MgHg2CdSe4 (110) surface [I-42m], top layer MgCdSe2, then Hg2Se2, from the bulk band edges / r2SCAN+rVV10 / ionization energy 5.74 eV